DFT results

Calculations on La₂Cu₃Sn₆ [I4mm, tetragonal] with PBEsol yield a density of states within about 0.4 eV of the Fermi energy of 0.387 states/eV per atom. With optB88-vdW, we obtain for Sn5Ge10Pb [P3m1] (+1% biaxial strain in the (0001) plane) a density of states within about 0.4 eV of the Fermi energy of 0.120 states/eV per atom. Calculations on Mn₅B₂ [C2/c, monoclinic] with vdW-DF yield a density of states within about 0.4 eV of the Fermi energy of 1.054 states/eV per atom, a spin polarization near the Fermi level of 8.91 % and a largest single-site spin moment (m_max) of 1.244 Bohr magnetons. Calculations on Sc₆Bi₂SbS₃ [C2/m, monoclinic] (in the Sc₆Bi₂SbSe₃ lattice) with HSE03 yield a density of states within about 0.4 eV of the Fermi energy of 0.438 states/eV per atom. Calculations on NbMo₂SiC₄ [P3m1, trigonal] (P3m1-ordered, unlike-pair fraction 30%) with mBEEF yield a density of states within about 0.4 eV of the Fermi energy of 0.504 states/eV per atom. Calculations on Mo₃GaC₂ [P6₃/mmc, hexagonal] with r2SCAN+rVV10 yield a density of states within about 0.4 eV of the Fermi energy of 0.648 states/eV per atom. Calculations on WMnFeGa [P4222] (at 15 GPa) with PBEsol yield a density of states within about 0.4 eV of the Fermi energy of 0.551 states/eV per atom. With HSEsol, we obtain for MnFe8Co3Pd4 [P4mm] a density of states within about 0.4 eV of the Fermi energy of 0.312 states/eV per atom, a spin polarization near the Fermi level of -41.85 % and a largest single-site spin moment (m_max) of 3.437 Bohr magnetons. Calculations on TaO₂ [P2₁/c, monoclinic] with PBEsol yield a density of states within about 0.4 eV of the Fermi energy of 0.146 states/eV per atom and an energy relative to the rutile phase of -25.52 meV/atom. Calculations on W₃Ti₂Si₂C₇ [R3m, rhombohedral] (3 GPa) with optB88-vdW (remark: doubtful: the average over energy may be far from the value at the Fermi level itself, and can even change the other way) yield a density of states within about 0.4 eV of the Fermi energy of 0.406 states/eV per atom. Calculations on Sr₂YScAg₄Zn₄ [C2/m, monoclinic] (+1.12% [001]/[010] shear strain) with r2SCAN+SOC yield a density of states within about 0.4 eV of the Fermi energy of 0.709 states/eV per atom. Calculations on WV2MoSe8 [Cm] (-2.4% biaxial strain in the (100) plane, other dimensions held) with vdW-DF-cx yield a density of states within about 0.4 eV of the Fermi energy of 0.423 states/eV per atom. Calculations on Ge₅S₆ [R3̄m, rhombohedral] with rev-vdW-DF2 yield a density of states within about 0.4 eV of the Fermi energy of 0.386 states/eV per atom. With r²SCAN, we obtain for Ag₂BiAsSe₄ [Imma, orthorhombic] (3 GPa) a density of states within about 0.4 eV of the Fermi energy of 0.117 states/eV per atom. With EV93, we obtain for PdAu2In6 [C2/m] (Immm order) a density of states within about 0.4 eV of the Fermi energy of 0.347 states/eV per atom. With v2-sregTM, we obtain for La2CoPt3Ge4 [P-4m2] (spins alternating (110) planes) a density of states within about 0.4 eV of the Fermi energy of 0.503 states/eV per atom and a largest single-site spin moment (m_max) of 1.273 Bohr magnetons. Calculations on BaSrAu₂Si₂ [P6̄m2, hexagonal] with r²SCAN yield a density of states within about 0.4 eV of the Fermi energy of 0.556 states/eV per atom. With rev-vdW-DF2, we obtain for ScICl [P1, triclinic] (Cm ordering) a density of states within about 0.4 eV of the Fermi energy of 0.683 states/eV per atom and a ΔE vs. C2/m order of 3.246 meV/atom. With AM05, we obtain for HfTi₂PdNi₃P₄ [Pm, monoclinic] a density of states within about 0.4 eV of the Fermi energy of 0.386 states/eV per atom. With r2SCAN+rVV10, we obtain for W4Cr9 [R-3m] a density of states within about 0.4 eV of the Fermi energy of 1.025 states/eV per atom. With HSE06, we obtain for Ti6O [P-31c] a density of states within about 0.4 eV of the Fermi energy of 0.443 states/eV per atom. With r²SCAN, we obtain for Nb₂CrFe₃ [P6₃/mmc, hexagonal] (ε_[0001] = +1.2%, uniaxial) (remark: doubtful) a density of states within about 0.4 eV of the Fermi energy of 0.967 states/eV per atom, a spin polarization near the Fermi level of -0.43 %, a largest single-site spin moment (m_max) of 2.476 Bohr magnetons, an elastic strain energy of 1.506 meV/atom and a stress along the uniaxial loading direction (positive for tension) of 2.884 GPa. Calculations on Ta4CoFe3 [I4/mmm] with PBEsol yield a density of states within about 0.4 eV of the Fermi energy of 0.906 states/eV per atom, a spin polarization near the Fermi level of 35.70 % and a largest single-site spin moment (m_max) of 1.178 Bohr magnetons. With r²SCAN, we obtain for Hf₃TiC₂S₂ [P3̄m1, trigonal] (remark: doubtful: the average over energy may be far from the value at the Fermi level itself, and can even change the other way) a density of states within about 0.4 eV of the Fermi energy of 0.215 states/eV per atom.